Calculated properties

According to r2SCAN meta-GGA, a Ga atom (bonded to 5 O; 3.72 Å from the defect) at an O vacancy (charge 0; the missing O was bonded to 2 Ga and 1 Zn; nearest metals Ga at 1.4 Å, Ga at 1.5 Å, Zn at 2.1 Å, Ga at 2.8 Å and Ga at 3.7 Å) in amorphous In-Ga-Zn oxide (In:Ga:Zn = 2:1:1) (remark: not checked against measurements; a learned potential made the glass; with the core hole its sign may differ) has a ΔE_B(Ga 1s, initial state) with respect to the pristine-film Ga average of 0.21 eV and a defect-induced initial-state shift in the Ga 1s binding energy of the same atom of 0.07 eV.
According to transition-state theory on r2SCAN+rVV10, the reaction O-H* + Ru(EtCp)2 → O-Ru(EtCp)* + EtCpH (Ru(EtCp)2 = bis(ethylcyclopentadienyl)ruthenium) at a full inhibitor layer of bis(dimethylamino)dimethylsilane (bound by SiMe2(NMe2)2 + H* → SiC4H12N* + C2H7N; 2.3 per nm²) on hydroxylated m-ZrO2(-111) slab carrying 4.5 bridging OH per nm² (in-plane cell area 1.33 nm², pressure of the gas 10 Pa) (remark: not checked against measurements; from a constrained structure, not a true saddle; the reference layer relaxed to a lower form; with estimated vibrations) has a log10(A / s⁻¹) for the reaction from the adsorbed state at 250 °C of 12.5 and a log10 of the first-order rate constant for reaction of the adsorbed species, in s⁻¹, at 250 °C of -51.6.
According to optB88-vdW//r2SCAN+rVV10, butyltrihydroxysilane adsorbed on OH-terminated amorphous SiO2 (4.1 OH nm⁻²) (slab cell with a surface area of 1.45 nm²) (remark: not checked against measurements; one patch of a glass that a learned potential made; the slab has a lower form) has an energy change on adsorption of the intact molecule (negative if bound) of -1.59 eV.
According to r2SCAN+rVV10, tetragonal (P42/nmc) ZrO2 with Sr on 3.12% of the cation sites and compensating vacancies on 1.56% of the O sites (clamped to the polar phase's (111) plane at +1% biaxial strain, in its own lowest orientation, one quasi-random Zr31SrO63 cell) (remark: this method missed its lab check) has a mean static k value at fixed strain of 49.1, a strain-clamped static relative permittivity normal to the film, c axis at about 55° to the normal of 36.1, a minimum principal static dielectric constant (clamped, constant strain) of 20.8, a median principal value of the static relative permittivity tensor, constant strain of 45.5 and a highest principal static k value at fixed strain of 81.1.
According to r2SCAN+rVV10, a free-standing (001) slab of polar orthorhombic (Pca21) Hf0.5Zr0.5O2 with 6 cation layers (c-axis polarization, alternating hafnium and zirconium planes, uptake of 2 H2O per face, negative face gaining 1 H⁺ from the positive face, both per 26 Å² cell) (remark: not checked against measurements) has a mean cation–anion bond length in cation layer 1 (numbered from the positively polarized face) of 2.137 Å, a mean cation–anion bond length in cation layer 2 (numbered from the positively polarized face) of 2.141 Å, a mean cation–anion bond length in cation layer 3 (numbered from the positively polarized face) of 2.140 Å, a mean cation–anion bond length in cation layer 4 (numbered from the positively polarized face) of 2.139 Å, a mean cation–anion bond length in cation layer 5 (numbered from the positively polarized face) of 2.140 Å and a mean cation–anion bond length in cation layer 6 (numbered from the positively polarized face) of 2.138 Å.
At the r2SCAN meta-GGA level, the bcc Mo Σ13 (510)[001] symmetric tilt grain boundary containing Pd (one Mo atom replaced by solute per 0.76 nm² of GB, 2.2 Å from the boundary plane) (remark: this method missed its lab check) shows a solute segregation energy, referenced to a substitutional site in bulk Mo (negative values favour segregation) of -0.74 eV.
At the r2SCAN with semicore states level, an O atom (bonded to 3 Ga and 1 Zn at 1.83 to 2.24 Å) in amorphous GaZnO_x (Ga/Zn = 5/1) (defect-free quenched configuration #1) (remark: such values missed their lab check; a learned potential made the glass; the sign means little, as η is near 1) shows a ¹⁷O quadrupole coupling C_Q (eQV_zz/h) of 4.04 MHz.
At the GGA-PBEsol level, C at the Al position (C(Al)) in zinc-blende aluminum antimonide (charge state +1) shows a carbon–antimony distance for the 4 closest antimony neighbors of 2.31 Å and a C–Sb bond-stretching stiffness for each of the 4 Sb atoms closest to C of 4.2 eV/Å².
At the r2SCAN-D4//ωB97X-D3(BJ) level, the gas-phase dissociative electron attachment e⁻ + Ir(iPr-amd)(CO)2 → Ir(CO)2⁻ + iPr-amd (iPr-amd: N,N'-diisopropylacetamidinato) (remark: not checked against measurements) shows a thermodynamic energy threshold E_thr at 0 K of 2.27 eV.
At the r2SCAN + T-matrix and Boltzmann transport level, Zr on In's site in ZnInGaO4 in R3m (ordered model, charge +1, no free-carrier scattering, 1e20 defects/cm³, averaged over directions) (remark: this method missed its lab check on dopants that give free carriers; the change in the bonds probably reaches beyond the atoms calculated; the real, disordered material conducts heat much less well) shows a phonon thermal conductivity at 300 K with the defect's mass mismatch but unchanged force constants of 24.5 W/(m·K).
According to LAK on r2SCAN geometries, SiGe:In (F-43m, N_In = 8.7×10²⁰ cm⁻³, 3.7% of Si sites) (ordered alloy phase, periodic dopants in the neutral charge state, undoped r2SCAN lattice vectors, spin-orbit effects omitted) (remark: not checked against measurements) has a L-valley energy relative to the conduction band minimum in the undoped host of 0.451 eV and a doping shift ΔE_L − ΔE_c of the CB valley at L relative to the band edge of 0.004 eV.
According to HSE06 hybrid DFT, an O vacancy near the SiO2/strained-Si0.75Ge0.25(110) interface, strain set by Si (3.4 Å from interface 2 in a-SiO2, coordinated by 2 Si) (remark: one site in one model) has a spin-only total magnetic moment of the supercell, charge state +1 of 1 μB, a shortest Si-Si distance across the vacancy in charge state +1 of 4.06 Å and a max. Hirshfeld spin per atom (Si, q = +1) of 0.65 μB.
According to HSE06 on r2SCAN geometries, Ti-substituted ZnO (P63mc, Zn-site dopant fraction 2.78%, dopant concentration 1.2×10²¹ cm⁻³) (periodically repeated neutral dopants, lattice constants fixed at the undoped r2SCAN values, no SOC) (remark: not checked against measurements) has a folding-corrected band slope dE/dk at the Fermi surface relative to the undoped band's of 1, a fraction of spectral weight remaining in the unfolded band at the Fermi surface (FS) of 93 %, a Ti band character at E_F of 3.5 % and a replaced-atom character of the undoped band at the Fermi surface of 1.2 %.
According to r2SCAN+rVV10//rev-vdW-DF2, the reaction Ta((CH3)3CN)(N(CH3)2)3* + H* → Ta((CH3)3CN)(N(CH3)2)2* + HN(CH3)2* on N-terminated ε-TaN(10-11) (remark: this method puts whole depositions too far uphill) has a ΔE of reaction with adsorbates at infinite separation of -1.14 eV.
At the PBE0-D3(BJ) on r2SCAN+rVV10 geometries level, one He atom in amorphous HfSiO4 (at one cell's bottleneck, in a ring of 4 Hf, 2 Si and 6 O atoms, centred 2 Å from the nearest atom of the undisturbed glass, closest contact He to O 2.29 Å) (remark: not checked against measurements; a learned potential made the glass) shows an activation energy for permeation, from the gas phase to the top of the easiest path through the glass of 0.30 eV and an overall diffusion barrier along the optimal minimum-energy path (MEP) through the glass, referenced to the lowest-energy site of 0.36 eV.
At the r2SCAN with HSE06 band edges level, Ge on Sr's site in cubic SrTiO3 in Pm-3m shows a 0–0 transition energy for electron capture starting from charge state +1 of 1.75 eV, a d_FC (electron capture, initial charge state +1) of 1.53 eV, a mean phonon energy of the q → q − 1 electron-capture transition with q = +1 of 49 meV, a lower bound on the Huang–Rhys factor S for electron capture in charge state +1 of 31.0 and a classical nonradiative multiphonon (NMP) barrier for electron capture in charge state +1 of 0.01 eV.
At the RPBE//rev-vdW-DF2 level, the reaction AlH(iPr-amd)* → AlH* + iPr-amd* on Cu(111) (iPr-amd: N,N'-diisopropylacetamidinate) (remark: DFT didn't follow the whole path) shows a reaction barrier measured from the adsorbed reactant of 2.25 eV.
At the GGA-PBEsol level, a single Cu atom adsorbed at a close-packed step of Rh(100) (remark: the same calculation in r2SCAN+rVV10 missed its lab check on barriers) shows an upper-terrace diffusion barrier (hopping) of 0.696 eV, an E_a for hopping along the step foot of 0.533 eV, a step-edge crossing barrier for a downward hop, referenced to the adatom at the upper edge of 0.945 eV, an Ehrlich–Schwöbel barrier via hopping (saddle-point energy at the step minus that on the terrace) of 0.282 eV, an energy barrier for an adatom at the upper step edge to descend by exchange with a step-edge atom of 1.456 eV and an Ehrlich–Schwoebel barrier for exchange (step-descent saddle energy minus terrace saddle energy) of 0.793 eV.
According to a mean-field microkinetic model on rev-vdW-DF2 (worse than guessing on published processes), thermal (plasma-free) ALD of Ru on Ru(0001), RuH2(PF3)4 + CH3CH2OH chemistry (doses: 10 Pa for 2 s then 100 Pa for 10 s, with 5 s purges) (remark: this model missed its lab check; no growth of Ru, with solid C favoured; that may be false, as this functional puts deposition too far uphill) has a net growth per cycle of ruthenium at a deposition temperature of 200 °C of 0.14 atoms/nm².
At the r2SCAN+rVV10 level, the etch step *AsH + HF(g) → F (on 1 Ga) + *AsH-H (HF splitting its H-F bond) on GaAs(110), with one OH on each top Ga and one H on each top As (1.35 nm² cell) (remark: not checked against measurements; a higher saddle may lie on the way; the surface is metastable, as it has a lower form) shows a reaction barrier with respect to the adsorbed reactant of 1.59 eV, a TS energy relative to separated reactants of 0.70 eV and an E_b,rev of 0.76 eV.
At the scalar-relativistic r2SCAN level, a pair of neutral Be and Hg atoms in vacuum (energetically most favorable electronic state identified) shows a highest occupied molecular orbital energy at a separation of 1.6 Å of -4.25 eV, a highest occupied molecular orbital energy at a separation of 1.8 Å of -4.37 eV, a highest occupied molecular orbital energy at a separation of 2 Å of -4.52 eV, a highest occupied molecular orbital energy at a separation of 2.2 Å of -4.68 eV, a highest occupied molecular orbital energy at a separation of 2.4 Å of -4.85 eV and a highest occupied molecular orbital energy at a separation of 2.6 Å of -5.02 eV.
According to B2GP-PLYP-D3(BJ)//ωB97X-D3(BJ), the gas-phase dissociative ionization e⁻ + Al(iPr)Cl → Al(iPr) + Cl⁺ + 2 e⁻ (remark: not checked against measurements) has a thermodynamic energy threshold E_thr at 0 K of 16.58 eV.
At the LAK on r2SCAN geometries level, an O atom (neighbours Ga at 1.86 Å (which has 3 O), In at 2.21 Å (6 O), In at 2.27 Å (5 O); 3.04 Å from the defect) at an O vacancy (charge +1; the missing O was bonded to 2 In and 1 Ga; nearest metals Ga at 1.8 Å, In at 2.5 Å, In at 2.6 Å, Ga at 2.9 Å and In at 3.6 Å) in amorphous In-Ga oxide (In:Ga = 3:1) (remark: a learned potential made the glass; it may ionize in a larger cell; this form is never the stable one in HSE06) shows a site-projected s spin magnetisation (PAW sphere) of 0.005 electrons and an α minus β p-electron population in the atom's PAW sphere of 0.063 electrons.
At the r2SCAN meta-GGA level, a Ga atom (neighbours O at 1.84, 1.85 and 1.85 Å; H at 1.61 Å; nearest metal Ga at 3.02 Å; 1.61 Å from the defect) at an O vacancy holding two H (charge 0; as two H on metals; the missing O was bonded to 2 In and 1 Ga; nearest metals Ga at 1.9 Å, In at 2.1 Å, In at 2.2 Å, Ga at 3.6 Å and In at 3.7 Å) in amorphous InGaO_x (In/Ga = 1/1) (remark: not checked against measurements; a learned potential made the glass; with the core hole its sign may differ) shows a ΔE_B(Ga 1s, initial state) with respect to the pristine-film Ga average of 0.21 eV and a defect-induced initial-state shift in the Ga 1s binding energy of the same atom of 0.34 eV.
According to ωB97X-D3(BJ), the gas-phase reaction SiCl(CH3)3 + Si(OSiH3)3 → Si(CH3)3 + SiCl(OSiH3)3 (second reactant: a molecular model of an E′ centre, which is a threefold Si with an unpaired electron; surface modeled: silica) has a R_Si–Cl (reacting bond in reactant 1) of 2.08 Å, a Mayer bond order of the reacting Si-Cl bond in the first reactant of 1.09 and a q_Hirshfeld(Si) in the first reactant of 0.39 e.
According to RPBE ΔSCF on r2SCAN+rVV10 geometries, a C atom (bonded to 2 H and 2 C; C-C 1.53 Å; one of 4 alike) of gaseous (1,5-cyclooctadiene)(ethylcyclopentadienyl)iridium (Ir(EtCp)(cod)) (in the isolated-molecule limit) (remark: its lab check passed, but lacked some of these elements) has a C 1s core ionization energy (vacuum-level reference, calibrated using one measured peak) of 289.77 eV and a C 1s chemical shift referenced to the carbon atom bonded to 4 H in the free CH4 molecule of -1.07 eV.
At the harmonic transition-state theory on r2SCAN+rVV10//rev-vdW-DF2 level, the reaction HCl* + O* → OH* + Cl* on Si-terminated C49-TiSi2(021) (axes a < c < b) (remark: the same calculation in rev-vdW-DF2 missed its lab check on barriers) shows a log10 of the forward rate constant in site⁻¹ s⁻¹ at 200 °C and unit coverages of 13.0, a log10 of the forward rate constant in site⁻¹ s⁻¹ at 300 °C and unit coverages of 12.7, a log10 of the forward rate constant in site⁻¹ s⁻¹ at 400 °C and unit coverages of 12.5 and a common logarithm of the rate constant of the back reaction in s⁻¹ per site, at 300 °C and unit coverages of 1.4.
According to PBEsol ΔSCF on HSE06 geometries, a C atom (bonded to 1 H at 1.09 Å and 3 Si at 1.99 to 2.01 Å; 0.5 Å into the amorphous SiO2 from the interface at the Si face (0001) of 4H-SiC) in a stack of SiO2/4H-SiC stack with (0001) and (000-1) interfaces (remark: atoms' shifts narrowly missed their lab check; one small model of the interface; includes this model's interface dipole) has a carbon 1s binding energy minus its average over the interior of the 4H-SiC of 0.34 eV, a C 1s binding energy shift due to initial-state effects, relative to the average inside the 4H-SiC of 0.54 eV and a total minus initial-state C 1s core-level shift (both relative to the mean line inside the 4H-SiC) of -0.20 eV.
According to ωB97M-V/SMD//B3LYP-D4, the first transition state in the aqueous cleavage of the Si-C bond of Si(CH2SiH3)2(OH)-CH2SiH3 (a cluster model of SiC or SiCO) by HF2⁻ (3 further explicit waters, etchant at 1 mol/L, associative path; at this point: Si-F forms) has a WBI of the Si–C bond to the leaving group of 0.81, an intrinsic atomic orbital partial charge on the central silicon atom of 1.55 e, an IAO-derived partial atomic charge on the C being displaced of -1.08 e and a Wiberg bond order of the Si–F bond being formed of 0.11.
According to PBE0-D3(BJ), the gas-phase reaction Ru(dmae)2 → Ru(dmae) + dmae (dmae: 2-dimethylaminoethoxo) (remark: not checked against measurements; a ground state's spin is unsure) has a BDE_298 of 483.6 kJ mol⁻¹ and a ΔS of reaction at T = 298 K and p = 1 bar of 224 J/(mol K).
According to r2SCAN meta-GGA, P42/nmc Hf0.5Zr0.5O2 containing 6.25 cation% Y, compensating O vacancies on 1.56% and further uncompensated O vacancies on 1.56% of the O sites (fully relaxed Hf15Zr15Y2O62 supercell, one special quasi-random structure) (remark: not checked against measurements; the tetragonal cell is distorted, and is tetragonal only on average) has a direction-averaged optical permittivity of 5.01.
At the r2SCAN+rVV10 level, an m-HfO2 (110) slab in vacuum (P21/c, 8 cation layers) (1 O replaced by 2 Cl apiece on each surface per 38 Å² cell) (remark: not checked against measurements) shows a cation interlayer distance d_1,2, counted from the surface and averaged over the two sides of the slab of 1.437 Å, a cation interlayer distance d_2,3, counted from the surface and averaged over the two sides of the slab of 2.143 Å, a cation interlayer distance d_3,4, counted from the surface and averaged over the two sides of the slab of 1.493 Å and a cation interlayer distance d_4,5, counted from the surface and averaged over the two sides of the slab of 2.115 Å.